DFT results

r2SCAN+rVV10//rev-vdW-DF2 run on conversion of surface-bound cyclo[CCHCHCH(O)CHCH] to cyclo[CCCHCH(O)CHCH] by O adatoms, with OH* as co-product, on Mo(110) (remark: the same calculation in rev-vdW-DF2 missed its lab check) finished: activation energy E_a (reference: reactants adsorbed separately) = 1.48 eV
r2SCAN+rVV10//rev-vdW-DF2 run on the reaction cyclo[C(C(CH)(CH2))CCHC(CH2)CHCH]* + O* → cyclo[C(C(C)(CH2))CCHC(CH2)CHCH]* + OH* on Ru(10-15) (remark: the same calculation in rev-vdW-DF2 missed its lab check) finished: activation energy E_a (reference: reactants adsorbed separately) = 1.65 eV
RPBE//rev-vdW-DF2 run on the reaction Rh(EtCp)* + H* → Rh* + EtCpH* on Rh(111), EtCpH: 1-ethylcyclopentadiene (remark: the saddle is only one stage's, and another may be higher; DFT didn't follow the whole path) finished: activation energy E_a (reference: reactants adsorbed separately) = 1.76 eV
rev-vdW-DF2 run on AlCl3* + ScBr3* → AlBrCl3* + ScBr2* on Al3Sc(111) (Al/Sc termination) (remark: this method missed its lab check; only an estimate, as no saddle converged; further bonds break past the saddle; the top lies below the separated reactants or products) finished: activation energy E_a (reference: reactants adsorbed separately) = 0.58 eV
r2SCAN+rVV10//rev-vdW-DF2 run on the reaction Al(C2H5)3* + CuI* → Al(C2H5)3I* + Cu* on Al-terminated θ-CuAl2(001) (remark: the same calculation in rev-vdW-DF2 missed its lab check; the surface itself rearranges; further bonds break past the saddle) finished: activation energy E_a (reference: reactants adsorbed separately) = 0.35 eV
optB88-vdW//rev-vdW-DF2 run on *CH3C(CH2)CH3 + *O → *CH3C(CH2)CH2 + *OH on W(110) (remark: the same calculation in rev-vdW-DF2 missed its lab check) finished: activation energy E_a (reference: reactants adsorbed separately) = 1.42 eV
RPBE//rev-vdW-DF2 run on Si2H6* + Cl* -> SiH3SiH2* + HCl* step on the Si-terminated Mo3Si(110) slab (remark: an adsorbate has partly split) finished: activation energy E_a (reference: reactants adsorbed separately) = 0.55 eV
RPBE//rev-vdW-DF2 run on *CHCHCHCHCHO + *O → *CHCHCHCCHO + *OH on Ir(111) finished: activation energy E_a (reference: reactants adsorbed separately) = 1.16 eV